First-principles data

crystal	symmetry	case	method	remark	result	experiment
m-HfO₂	-	oxygen vacancy next to niobium replacing hafnium (V_O–Nb_Hf), O site in a shell of 4 Hf, mean radius 2.20 Å, charge states -2 and -3 with net moments of 1 μB and 2 μB respectively, the -3 state being metastable	DD-r²SCAN	-	mass-weighted displacement ΔQ between the charge states (-2/-3) 2.61 amu^½ Å; largest displacement of an atom between the charge states (-2/-3) 0.19 Å	-
Si dangling bond (backed by one Ge, one O and one Si) with Al in place of the Si near the interface of HfO2/SiO2 on Si0.75Ge0.25(001) strained to Si	-	0.6 Å beneath interface 1 in Si₀.₇₅Ge₀.₂₅, upper (001) Si₀.₇₅Ge₀.₂₅–SiO₂ interface	HSE06	one site in one model; shallow levels aren't counted	stable charge across the gap of Si0.75Ge0.25 0.00 e	-
gas-phase reaction SeMe(SiH3) → SeMe + SiH3	-	-	ωB97M(2)//PBE0-D3(BJ)	-	bond dissociation enthalpy at 298 K 311.2 kJ/mol	-
Al2Y	Fd-3m	-	r²SCAN + spin-orbit coupling	not checked against measurements	ballistic conductance per area (across the (001) plane) 0.421 ×10¹⁵ S/m²; ballistic conductance per area (across the (110) plane) 0.429 ×10¹⁵ S/m²; ballistic conductance per area (across the (111) plane) 0.423 ×10¹⁵ S/m²; ballistic conductance per area (mean over all planes) 0.429 ×10¹⁵ S/m²	-
Si(111), Cl-capped at every top Si atom, with F in place of 5.2 Cl per nm²	-	removal of one surface atom as SiF4(g), surface unit cell of 1.15 nm²	r²SCAN+rVV10	not checked against measurements; an upper bound	removal energy (at the easiest site found, with any ligands taken from the surface) 4.87 eV	-
gas-phase DEA pathway from C₂F₅I to the fragment anion CF₃⁻ and its neutral counterpart CF₂I	-	parent molecule: pentafluoroiodoethane	CCSD(T)//ωB97X-D3(BJ)	not checked against measurements	thermochemical threshold energy at 0 K 2.14 eV	-
clean Cu(111)	-	HfCl4 adsorbed on a full inhibitor layer of trichloro(propyl)silane (bound by Si(nPr)Cl3 → SiC3H7Cl2* + Cl*; 2.0 per nm²), less one molecule per cell,, 1.48 nm² surface unit cell	rev-vdW-DF2//r²SCAN+rVV10	not checked against measurements	molecular adsorption energy (negative if bound) -1.10 eV	-
GaN	-	cadmium replacing gallium (Cd_Ga), minimum-energy configuration at every charge state	r²SCAN	not checked against measurements	transition level above valence band (0/-1) 0.30 eV; pressure coefficient of the transition level's height above the valence band (0/-1) 2 meV/GPa; pressure coefficient of the transition level's depth below the conduction band (0/-1) 34 meV/GPa	GaN (P63mc): defect level above the valence band = 550 meV (for Cd, acceptor on Ga site, low concentration)
the gas-phase reaction ZnH(NMe2) → Zn + HNMe2	-	-	CCSD(T)//PBE0-D3(BJ)	not checked against measurements	activation enthalpy at 298 K (one step) 228.8 kJ/mol	-
amorphous phase of Na₂Si₂O₅	-	reaction Si-O + H2O → Si-OH + H-O of one molecule with one Si-O bond, single representative site, bond length 1.56 Å, nearest neighbors 4 O for the attacked Si and 1 Si and 3 Na for the leaving O, whose other bonds lie at 112°, 113° and 144° to the breaking bond	r²SCAN on r²SCAN+rVV10 geometries	not checked against measurements; a learned potential made the glass; other bonds change too; the search is unsure in glasses with a metal; includes a lasting rearrangement of the glass	energy of the molecule beside the bond before it reacts (relative to the free gas and the empty glass) -0.30 eV	-
aqueous-phase conversion of [SbCl(OH)₅]⁻ to [SbOCl(OH)₄]²⁻ with release of H⁺	-	-	ωB97M-V/SMD//B3LYP-D4 with 12 explicit outer waters plus a DLPNO-CCSD(T) correction found without them	the same calculation in ωB97M-V/SMD missed its lab check; the method's mean absolute error on like measurements is 1.9 log units	pKa at 25 °C 13.2	-
O vacancy holding two H in amorphous In-Zn oxide (In:Zn = 1:5)	-	site-averaged	HSE06 (relaxed in HSE06) + transition-state theory with r²SCAN prefactors	a learned potential made the glass; not checked against measurements; in r2SCAN it would probably ionise first at some sites; a larger cell would probably lower r2SCAN's barrier at most sites	log10 of the lowest-barrier hop's rate per second (charge 0, from two H on metals to H2, at 100 °C) -4.2; log10 of the lowest-barrier hop's rate per second (charge 0, from two H on metals to H2, at 250 °C) 0.9; log10 of the lowest-barrier hop's rate per second (charge 0, from two H on metals to H2, at 400 °C) 3.8	-
Ta	#229	tungsten at a substitutional site (W_Ta)	optB86b-vdW on r²SCAN geometries	not checked against measurements	solution energy (against bulk W) -0.17 eV	-
a-In–Ga–Zn–O with cation ratio In:Ga:Zn = 3:1:2	-	Zn atom (bonded to 4 O at 1.87 to 2.02 Å), non-defective cell, melt-quench realization 2	HSE06 on r²SCAN geometries	such values missed their lab check; a learned potential made the glass	quadrupole coupling C_Q of ⁶⁷Zn -31.6 MHz	-
Ru	P63/mmc	in tension along [0001], other stresses relaxed	r²SCAN	past the first instability in r2SCAN	transverse strain (perpendicular to the load and to [2-1-10], at 7.5% tensile strain) -1.4 %; transverse strain (perpendicular to the load and to [2-1-10], at 10% tensile strain) -1.7 %; transverse strain (perpendicular to the load and to [2-1-10], at 12.5% tensile strain) -2.0 %; transverse strain (perpendicular to the load and to [2-1-10], at 15% tensile strain) -2.4 %; transverse strain (perpendicular to the load and to [2-1-10], at 17.5% tensile strain) -2.8 %; transverse strain (perpendicular to the load and to [2-1-10], at 20% tensile strain) -3.2 %	-
PrScO₃ with the perovskite structure	-	space group Pnma, unstressed, pseudo-cubic axes ordered a ≤ b ≤ c, fixed-strain monodomain response at 0 K	r²SCAN+rVV10 with PBEsol's Born charges and ε∞	-	static permittivity along a 23.8; static permittivity along b 24.2; static permittivity along c 24.2	-